First-principles data

[r2SCAN with semicore states] In-Ga-Zn oxide (amorphous, 3:1:2 metal atomic ratio), O atom (bonded to 3 In at 2.09 to 2.18 Å), defect-free, melt-quenched sample 5 (remark: such values missed their lab check; a learned potential made the glass): ¹⁷O C_Q = 3.33 MHz
[DFT-LDA] P21/c HfO2, epitaxial constraint: polar phase (101), biaxial strain -1%, orientation chosen by lowest energy for this phase (remark: not checked against measurements; the monoclinic phase is strongly distorted): energy referenced to the polar Pca21 film = 73.3 meV per formula unit
[r2SCAN+rVV10] 2H-WS2 (space group P63/mmc), interstitial Co (remark: a lower state may be missing): no. of unpaired electrons for defect charge +1 = 2, no. of unpaired electrons for defect charge 0 = 1, no. of unpaired electrons for defect charge -1 = 0.0, Co local moment for q = +1 (PAW sphere) = 1.61 Bohr magnetons, Co local moment for q = 0 (PAW sphere) = 0.79 Bohr magnetons
[r2SCAN ΔSCF on r2SCAN+rVV10 geometries] bare a-InGaZnO4, F atom (in a molecule with no bond to the surface; bonded to Cl; 0.4 Å above the adsorbate-free surface's top heavy atom) of intact adsorbed ClF3, adsorbate coverage of 0.86 per nm² (remark: not checked against measurements; one small patch, and a learned potential made the glass; partly dissociated, with a bond stretched by over 18%; at best metastable, as a reacted form is lower): initial-state part of the F 1s shift (relative to F bonded to Cl in gaseous ClF3, 1.71 Å from its heavy neighbour) = 1.18 eV
[HISS] oxygen vacancy near the a-Al2O3/a-InGaZnO4 interface, at a depth of 0.4 Å in amorphous Al2O3 from interface 2 (remark: one site in one model; one charge is only metastable; includes a wider rearrangement of the stack; an unsure charge correction; a lower structure may be missing; the same calculation in HSE06 missed its lab check): defect level (+2/+1) above EV of a-InGaZnO4 = 4.73 eV, defect level (+2/0) above EV of a-InGaZnO4 = 3.90 eV
[PBE0-D3(BJ)//ωB97X-D3(BJ)] gas-phase dissociation GaMe2(hfac) → GaMe(hfac) + CH3, hfac: hexafluoroacetylacetonato (remark: not checked against measurements): D_0 = 2.86 eV
[LAK on r2SCAN geometries] amorphous In-Ga-Zn oxide (In:Ga:Zn = 1:1:4), Zn atom (bonded to 4 O; 3.16 Å from the defect) at interstitial H (charge +1; as a hydroxyl; nearest metals Zn at 2.3 Å, Ga at 2.4 Å, Ga at 2.7 Å, Zn at 2.8 Å and Zn at 3.2 Å) (remark: such values missed their lab check; a learned potential made the glass; includes a lasting rearrangement of the glass): ⁶⁷Zn quadrupolar coupling constant C_Q = 23.0 MHz
[r2SCAN+rVV10//rev-vdW-DF2] gaseous ZnC10H23NO in the saturated vapor over solid Zn2(C8H18NO)2(Et)2 (C8H18NO has SMILES CC(CC(C)(C)[O-])N(C)C), molecular crystal, space group P-1, 1 formula unit per primitive cell (remark: the same calculation in rev-vdW-DF2 missed its lab check on differences between like compounds; melting and decomposition are ignored): vapor mole fraction yi at P_sat = 1 Torr = 0.0021
[HSE] lithium- and vanadium-codoped wurtzite AlN, with 8.33% and 8.33% of cation sites occupied, respectively, stress-free, Al40Li4V4N48 SQS supercell, one configuration (remark: the same calculation in r2SCAN+rVV10 missed its lab check; only r2SCAN+rVV10 found the lowest electronic state): ε∞,⊥ = 4.85, optical dielectric constant along the c-axis = 5.30
[PBEsol on HSE06 geometries] alpha-gallium(III) nitride, Pt incorporated on the Ga sublattice (Pt_{Ga}), charge 0, spin 3/2, about C3v symmetry, nucleus: Ga with 4 N at 1.93 to 1.95 Å, 3.21 Å from the atom with the most spin, mean of 6 alike (remark: the isotropic part lacks core polarization): isotropic hyperfine parameter a(⁶⁹Ga) = 0.25 MHz, ⁶⁹Ga anisotropic hyperfine parameter b (A∥ = a + 2b) = -0.97 MHz
[RPBE//rev-vdW-DF2] formation of MoNCl3* and Cl* from MoNCl4* on the Mo/N-terminated β-Mo2N(001) slab (remark: this method puts whole depositions too far uphill): surface reaction energy ΔE, each adsorbate in its own cell = -0.88 eV
[ωB97M-V/C-PCM//B3LYP-D4] hydrolysis of the Si–Ge bond in the SiGe cluster model SiH(OH)2-GeH3 by H2O in aqueous solution, 3 further explicit waters, in pure water, a second alternative to the lowest path found, associative path (remark: this method missed its lab check; ωB97M-V's barriers for Ge and SiGe are far above those from measured etch rates): Gibbs free energy of activation ΔG‡ at 25 °C for the greatest climb from the reactants or any previously reached minimum = 92.7 kJ/mol
[ωB97X-D3(BJ)] gaseous OF⁻, singlet, anion of: oxygen monofluoride: ZPE correction = 0.052 eV, harmonic vibrational wavenumber = 845 cm⁻¹
[r2SCAN+rVV10] a single Mn adatom on bare TiN(100), unreacted with the surface (remark: this method missed its lab check): single-atom adsorption strength relative to the gas-phase atom (higher = more strongly bound) = 1.61 eV
[harmonic transition-state theory on r2SCAN+rVV10//rev-vdW-DF2] surface reaction between Al(CH3)2* and MoCl5* giving Al(CH3)2Cl* and MoCl4* on molybdenum (111) (remark: the same calculation in rev-vdW-DF2 missed its lab check on barriers; no saddle was found on the path; further bonds break past the saddle): log10(k_rev/s⁻¹) at 300 °C, per site at unit coverages = 7.5
[PBE0-D3(BJ)] gas-phase reaction Ir(thd)(chd) → Ir(chd) + thd, chd: 1,3-cyclohexadiene, thd: 2,2,6,6-tetramethyl-3,5-heptanedionato (remark: not checked against measurements): bond dissociation enthalpy, ΔH_298 = 503.9 kJ/mol, ΔS of reaction at T = 298 K and p = 1 bar = 239 J/(mol K)
[optB88-vdW//rev-vdW-DF2] HI adsorbed on Si-terminated hexagonal MoSi2(10-11) (remark: the same calculation in rev-vdW-DF2 missed its lab check on binding energies; some starts fell apart, so it may be short-lived): ΔG_ads (harmonic approximation, 200 °C, 10 Pa) = 0.67 eV, ΔG_ads (harmonic approximation, 300 °C, 10 Pa) = 0.88 eV, ΔG_ads (harmonic approximation, 400 °C, 10 Pa) = 1.09 eV
[HSE06 ΔSCF on r2SCAN+rVV10 geometries] p(2×2) asymmetric-dimer reconstruction of clean Si(100), Cl atom (bonded to Si of the surface) of reacted SiCl4 (split into Cl3Si (on Si) and Cl (on Si)), adsorbate coverage of 0.85 per nm² (remark: its lab check passed, but had no case like this; other products may be lower): Cl 2p3/2 BE (vs. E_vac of the adsorbate-free surface, one-point calibration to experiment) = 203.93 eV
[PBE0-D3(BJ)//ωB97X-D3(BJ)] gas-phase ion-pair formation e⁻ + TaCl3(NMe2) → TaCl3⁺ + NMe2⁻ + e⁻ (remark: not checked against measurements): thermodynamic energy threshold E_thr at 0 K = 10.91 eV
[a collision-limit estimate on PBE0-D3(BJ)] gas-phase reaction [Ga(OMe)]2 → 2 Ga(OMe) (remark: not checked against measurements): log10 of an upper bound on the high-pressure rate constant in s⁻¹ at 200 °C = 5.2, log10 of an upper bound on the high-pressure rate constant in s⁻¹ at 300 °C = 7.5, log10 of an upper bound on the high-pressure rate constant in s⁻¹ at 400 °C = 9.0
[rev-vdW-DF2//r2SCAN+rVV10] LiF(100) facet, reaction Li(Me2amd)* → Li vacancy + Li(Me2amd)(g) (Me2amd = N,N'-dimethylacetamidinate) at a top Li atom (originally bonded to 5 F), lateral cell area of 1.18 nm² (remark: not checked against measurements): E_des of the etch product = 2.14 eV
[GGA-PBEsol] rutile TiO2, (110) film at 0% biaxial strain, space group I212121 (remark: not checked against measurements; its symmetry isn't settled; a negative frequency is imaginary): minimum Γ-point optical phonon wavenumber (24-atom cell, without LO/TO splitting) = -7 cm⁻¹, highest Γ-point optical phonon frequency (24-atom cell, without LO-TO splitting) = 795 cm⁻¹
[GGA-PBEsol] calcium- and titanium-codoped wurtzite AlN, with 8.33% and 8.33% of cation sites occupied, respectively, (0001) film, εxx = εyy = -1%, single SQS cell (Al40Ca4Ti4N48), single ferroelectric domain (remark: the same calculation in r2SCAN+rVV10 missed its lab check): d33,f (clamped film, out-of-plane) = 5.22 pm/V
[rev-vdW-DF2] CH2CHC* → CHCHC* + H* on Rh(111) (remark: not checked against measurements): surface reaction energy ΔE, each adsorbate in its own cell = 0.02 eV
[optB88-vdW//rev-vdW-DF2] the reaction Ta(NH)Cl2* → Ta(NH)Cl* + Cl* on N-terminated ε-TaN(10-11) (remark: the same calculation in rev-vdW-DF2 missed its lab check; the barrier may be far too high, as the path may not begin at the reactant's lowest pose): intrinsic activation energy of the surface step, from the adsorbed reactant = 0.67 eV
[r2SCAN ΔSCF on r2SCAN+rVV10 geometries] Ru(0001)-p(2×2)-O (θ = 1/4, hcp sites), C atom (bonded to H and 2 C; one of 4 alike) of intact adsorbed benzotriazole, adsorbate coverage of 0.99 per nm² (remark: its lab check passed, but had no case like this): C 1s core-electron binding energy (CEBE) from EF on a scale anchored to one measured line = 283.96 eV
[transition-state theory with Eckart tunneling on ωB97M-V//ωB97X-D3(BJ)] oxidative addition PtCl2(CO)(g) + SiH2Cl2(g) → Pt(SiH2Cl)Cl3(CO)(g) (remark: this method missed its lab check on rates; part of the path wasn't followed, so the barrier may be higher; overstated, as the saddle lies below the reactants; may be far slower at low pressure): log₁₀[k∞(100 °C)/(cm³ molec⁻¹ s⁻¹)] = -12.3, log₁₀[k∞(200 °C)/(cm³ molec⁻¹ s⁻¹)] = -13.0, log₁₀[k∞(300 °C)/(cm³ molec⁻¹ s⁻¹)] = -13.4, log₁₀[k∞(400 °C)/(cm³ molec⁻¹ s⁻¹)] = -13.6
[r²SCAN] Si-doped m-ZrO2 (P21/c), 6.25 cat% Si, stress-free, Zr30Si2O64 SQS supercell, one configuration (remark: not checked against measurements): ε∞ (mean) = 4.73
[scalar-relativistic r2SCAN] free pair of neutral rubidium and lutetium atoms, lowest-energy spin-unrestricted solution found: mean-square total spin ⟨S²⟩ at a distance of 0.8 Å = 0.00, mean-square total spin ⟨S²⟩ at a distance of 0.9 Å = 0.00, mean-square total spin ⟨S²⟩ at a distance of 1 Å = 0.00, mean-square total spin ⟨S²⟩ at a distance of 1.1 Å = 2.01, mean-square total spin ⟨S²⟩ at a distance of 1.2 Å = 1.01, mean-square total spin ⟨S²⟩ at a distance of 1.3 Å = 1.01
[HISS + transition-state theory with r2SCAN prefactors] interstitial H in amorphous Ga-Zn oxide (Ga:Zn = 1:2), mean over samples (remark: a learned potential made the glass; the activation energy is too high, to judge by measurements): trap-limited defect diffusivity at 100 °C as log10(D in cm²/s), EF at the CBM, trapping in charge state -1 = -23.4, trap-limited defect diffusivity at 200 °C as log10(D in cm²/s), EF at the CBM, trapping in charge state -1 = -18.7, trap-limited defect diffusivity at 300 °C as log10(D in cm²/s), EF at the CBM, trapping in charge state -1 = -15.6, trap-limited defect diffusivity at 400 °C as log10(D in cm²/s), EF at the CBM, trapping in charge state -1 = -13.4
[RPBE ΔSCF on r2SCAN+rVV10 geometries] bare, unpassivated (110) RuAl, C atom (bonded to H, C and N, and to Ru of the surface; one of 2 alike) of intact adsorbed pyrrole, adsorbate coverage of 1.00 per nm² (remark: its lab check passed, but had no case like this): C 1s core-electron binding energy (CEBE) from EF on a scale anchored to one measured line = 284.93 eV
[optB88-vdW//rev-vdW-DF2] the reaction CH3OH* → CH3* + OH* on Si-terminated TaSi2(10-12) (remark: the same calculation in rev-vdW-DF2 missed its lab check; a structure isn't fully relaxed; a lower path, on which other bonds change too, may exist): intrinsic activation energy of the surface step, from the adsorbed reactant = 1.07 eV, ETS − E(gas-phase reactant) = 0.45 eV